Computed values

Cd4Se3Te in P3m1, No. 156
functional: SCAN
calculated band gap: 0.4 eV

AsS5F in P1, No. 1
functional: BEEF-vdW
remark: doubtful: it relaxed to a cell whose proportions differ from the given one's by over 8%
calculated band gap: 1.4 eV

W2IrNi in Pmm2, -1.5% uniaxial strain along [100]
functional: HSE12s
calculated band gap: 0.0 eV

LaPdAsF in P4/nmm, No. 129
functional: HSE06
calculated band gap: 0.0 eV